Simulation summary

BiInS₂ (P2₁/m)
functional: r2SCAN
lattice constant a: 6.541 Å
lattice constant b: 3.764 Å
lattice constant c: 8.719 Å
density: 6.200 g/cm³
mean distance to the nearest neighbour: 2.651 Å
β of the conventional cell: 104.5 °

VW2Si6 (I4/mmm)
functional: r2SCAN
lattice constant a: 3.182 Å
lattice constant c: 23.36 Å

In4Se3S (R3m)
functional: r²SCAN+D3(BJ)
lattice constant a: 3.986 Å
lattice constant c: 50.12 Å

Ga₃Fe₇ (P1̄), cadmium at the gallium position (Cd_Ga) (next to 12 Fe), 1 in 9
functional: PBEsol
lattice constant a: 3.676 Å
lattice constant b: 5.117 Å
lattice constant c: 6.797 Å
mean distance from the doped site to its 12 nearest neighbours: 2.612 Å
change in volume per atom: 1.567 %

LaTi2O6 (I-42m)
functional: r2SCAN
lattice constant a: 5.444 Å
lattice constant c: 7.760 Å
density: 4.774 g/cm³
mean distance to the nearest neighbour: 2.005 Å
mean distance from Ti to its 6 nearest neighbours: 1.939 Å

zinc-blende GaAs (F-43m), V substituting for Ga, 1 in 16
functional: r2SCAN
lattice constant a: 5.674 Å
mean distance from the doped site to its 4 nearest neighbours: 2.464 Å
change in volume per atom: 0.265 %

Ni₅Mn (Fmmm)
functional: r2SCAN
remark: doubtful
lattice constant a: 5.006 Å
lattice constant b: 5.007 Å
lattice constant c: 20.90 Å

ScBi3S6 (R-3), P substituting for S (site 2 of 2), 1 in 24
functional: HSE06
lattice constant a: 11.88 Å
lattice constant c: 13.10 Å
mean distance from the doped site to its 4 nearest neighbours: 2.792 Å
change in volume per atom: 0.638 %

InGaAsSb (Cm), Te substituting for Sb (next to 2 Ga and 2 In), 16.7% Te
functional: r2SCAN
lattice constant a: 16.00 Å
lattice constant b: 4.378 Å
lattice constant c: 10.30 Å
mean distance from the doped site to its 4 nearest neighbours: 2.821 Å
change in volume per atom: 0.924 %

AlGa₂CrO₆ (R3), tin at the chromium position (Sn_Cr), 1 in 4
functional: r2SCAN
lattice constant a: 4.978 Å
lattice constant c: 13.46 Å
mean distance from the doped site to its 6 nearest neighbours: 2.059 Å
change in volume per atom: 2.748 %

CoNi7Si2Ge2 (Pm), Ga substituting for Si (next to 10 Ni), 1 in 4
functional: r2SCAN
lattice constant a: 5.034 Å
lattice constant b: 3.719 Å
lattice constant c: 7.146 Å
mean distance from the doped site to its 10 nearest neighbours: 2.463 Å
change in volume per atom: 0.634 %

Nb₅Ba₂O₉ (P4/mmm), cadmium at the niobium position (Cd_Nb) (5-fold site), 1 in 10
functional: r2SCAN
lattice constant a: 4.214 Å
lattice constant c: 12.23 Å
mean distance from the doped site to its 5 nearest neighbours: 2.238 Å
change in volume per atom: 1.540 %

BiAgSBr₂ (Cmcm), phosphorus at the sulfur position (P_S), 1 in 6
functional: r²SCAN+D3(BJ)
lattice constant a: 4.045 Å
lattice constant b: 13.99 Å
lattice constant c: 9.187 Å
mean distance from the doped site to its 4 nearest neighbours: 2.552 Å
change in volume per atom: 0.192 %

IrCaSr₃O₆ (R3̄c), phosphorus at the oxygen position (P_O), 1 in 24
functional: r2SCAN
lattice constant a: 9.808 Å
lattice constant c: 11.59 Å
mean distance from the doped site to its nearest neighbour: 2.197 Å
change in volume per atom: 2.846 %

B3 BeTe, silicon at the tellurium position (Si_Te), 1 in 27
functional: r2SCAN
lattice constant a: 5.642 Å
mean distance from the doped site to its 4 nearest neighbours: 2.336 Å
change in volume per atom: -0.852 %

Ga₄CoCa (Cmcm)
functional: r2SCAN
lattice constant a: 4.051 Å
lattice constant b: 15.57 Å
lattice constant c: 6.509 Å

AlAgYLa (F4̄3m)
functional: r2SCAN
lattice constant a: 7.489 Å

NbTi₅C₂N₄ (P3m1)
functional: r2SCAN
lattice constant a: 3.031 Å
lattice constant c: 14.95 Å

ordered Mg₀.₇₅Cd₀.₂₅Te (P4̄m2), iodine at the tellurium position (I_Te) (next to 2 Cd and 2 Mg), 1 in 16
functional: r2SCAN
lattice constant a: 4.621 Å
lattice constant c: 13.04 Å
mean distance from the doped site to its 4 nearest neighbours: 3.020 Å
change in volume per atom: 1.915 %

Ba2Mg4InGa3 (P-4m2), Cd substituting for Mg (site 2 of 3), 1 in 16
functional: r2SCAN
lattice constant a: 4.784 Å
lattice constant c: 11.74 Å
mean distance from the doped site to its 4 nearest neighbours: 2.807 Å
change in volume per atom: -0.311 %

Zn₆AuPt₂ (C2/m), aluminum at the zinc position (Al_Zn) (next to 3 Au, 4 Pt and 5 Zn), 1 in 24
functional: r2SCAN
lattice constant a: 8.565 Å
lattice constant b: 3.854 Å
lattice constant c: 8.235 Å
mean distance from the doped site to its 12 nearest neighbours: 2.746 Å
change in volume per atom: 0.036 %

Pt₂Co (P6̄2m), copper at the platinum position (Cu_Pt) (12-fold site), 1 in 18
functional: PBEsol
lattice constant a: 7.262 Å
lattice constant c: 2.684 Å
mean distance from the doped site to its 12 nearest neighbours: 2.667 Å
change in volume per atom: -0.956 %

CdZnTe2 (R3m), Al substituting for Zn, under -3% of biaxial strain in the (0001) plane ({111} on the underlying cubic axes), 1 in 7
functional: PBEsol
lattice constant a: 4.289 Å
lattice constant c: 22.68 Å
mean distance from the doped site to its 4 nearest neighbours: 2.650 Å
change in volume per atom: 1.236 %

hexagonal TiB₂, cadmium at the titanium position (Cd_Ti), 1 in 8
functional: r2SCAN
lattice constant a: 3.037 Å
lattice constant c: 3.319 Å
mean distance from the doped site to its 12 nearest neighbours: 2.477 Å
change in volume per atom: 3.799 %

AlRh₃La₂ (R3̄m)
functional: r2SCAN
lattice constant a: 5.815 Å
lattice constant c: 11.78 Å

Ge5Si2C (Cmm2)
functional: r2SCAN
lattice constant a: 7.495 Å
lattice constant b: 7.560 Å
lattice constant c: 5.321 Å

fergusonite NbLaO₄, scandium at the lanthanum position (Sc_La), 12.5% Sc
functional: HSE06
lattice constant a: 7.292 Å
lattice constant b: 11.45 Å
lattice constant c: 5.185 Å
mean distance from the doped site to its 8 nearest neighbours: 2.321 Å
change in volume per atom: -2.990 %

Al₃NiY₃ (P1̄)
functional: PBEsol
lattice constant a: 3.642 Å
lattice constant b: 5.962 Å
lattice constant c: 14.75 Å

Al₄Ni₂RhRu (P4/mmm), copper at the ruthenium position (Cu_Ru), 1 in 4
functional: r2SCAN
lattice constant a: 4.127 Å
lattice constant c: 5.884 Å
mean distance from the doped site to its 8 nearest neighbours: 2.519 Å
change in volume per atom: -0.139 %

Sn3Ge4 (R-3m), As substituting for Ge (site 2 of 4), 1 in 24
functional: r2SCAN
lattice constant a: 4.301 Å
lattice constant c: 73.84 Å
mean distance from the doped site to its 4 nearest neighbours: 2.703 Å
change in volume per atom: 0.702 %

ordered Sc₀.₅Ga₀.₅N (P3m1)
functional: r2SCAN
lattice constant a: 3.372 Å
lattice constant c: 5.268 Å

Ca8RhAg2 (C2/m)
functional: r2SCAN
lattice constant a: 18.61 Å
lattice constant b: 5.315 Å
lattice constant c: 7.161 Å
density: 3.142 g/cm³
mean distance to the nearest neighbour: 3.023 Å
β of the conventional cell: 107.5 °